formula, system, method, remark, result
(101)-oriented alpha-cristobalite SiO2 with a silanol number of 4.9 OH/nm2 (all single silanols), "reaction O-SiH(NMe2)2* + OH → O-SiH(NMe2)(OH)* + NMe2 (ligand's substitution by a radical; following O-H* + SiH(NMe2)3 → O-SiH(NMe2)2* + HNMe2; the grafted Si is bonded to one O of the surface), 1.63 nm² cell", transition-state theory on HSE06-D3(BJ)//r2SCAN+rVV10 with a CCSD(T) cluster correction, "not checked against measurements; a higher saddle may lie on the way; an electron probably moves, or a bond changes, on adsorption; the products lie above the transition state; the surface has already gained unpaired spins", log10 of the first-order rate constant in s⁻¹ for barrier crossing from the adsorbed state at 100 °C 10.0; log10 of the first-order rate constant in s⁻¹ for barrier crossing from the adsorbed state at 200 °C 10.7; log10 of the first-order rate constant in s⁻¹ for barrier crossing from the adsorbed state at 300 °C 11.1; log10 of the first-order rate constant in s⁻¹ for barrier crossing from the adsorbed state at 400 °C 11.5
(2×1)-reconstructed Si0.5Ge0.5(100) surface with each dimer atom terminated by one chlorine atom, "etch step (*Ge)2GeCl2 → the surface without it + GeCl2(g) (GeCl2 leaving; once the site has reacted with 1 HCl), at the Ge that starts bonded to Cl at 2.17, Cl at 2.18, Ge at 2.45 and Ge at 2.46 Å, whose 2.45 Å bond breaks, whose 2.46 Å bond breaks, 1.22 nm² cell", transition-state theory on rev-vdW-DF2//r2SCAN+rVV10, r2SCAN+rVV10 missed its lab check on barriers; includes the strain of a crowded layer; one random arrangement of the alloy; the products lie above the transition state, common logarithm of the barrier-crossing rate coefficient in s⁻¹ at 25 °C -1.3; common logarithm of the barrier-crossing rate coefficient in s⁻¹ at 250 °C 5.5; common logarithm of the barrier-crossing rate coefficient in s⁻¹ at 600 °C 9.2
β-Si3N4(0001) functionalized with 6.0 NH2 and 6.0 NH per square nanometer, "reaction N-SiI3* + NH3 → N-SiI2(NH2)* + HI (co-reactant's ligand exchange; following N-H* + SiI4 → N-SiI3* + HI; the grafted Si is bonded to one NH of the surface), 1.50 nm² cell", transition-state theory on HSE06-D3(BJ)//r2SCAN+rVV10, r2SCAN+rVV10 missed its lab check on barriers; this method's largest rise lies between other states, log10 of the first-order rate constant in s⁻¹ for barrier crossing from the adsorbed state at 100 °C 6.1; log10 of the first-order rate constant in s⁻¹ for barrier crossing from the adsorbed state at 200 °C 7.5; log10 of the first-order rate constant in s⁻¹ for barrier crossing from the adsorbed state at 300 °C 8.5; log10 of the first-order rate constant in s⁻¹ for barrier crossing from the adsorbed state at 400 °C 9.1
"H/Ge(001)-(2×1), H-covered everywhere but the reaction site", "reaction AsH2* + H* → AsH* + H2(g) (elimination from an adsorbed fragment; the group's H leaves with the other site's H) at the two atoms of one dimer (Ge-AsH2 and Ge-H), 2.56 nm² cell", transition-state theory on RPBE//r2SCAN+rVV10, not checked against measurements, lg(k/s⁻¹) at 300 °C 1.1; lg(k/s⁻¹) at 400 °C 3.1; lg(k/s⁻¹) at 500 °C 4.5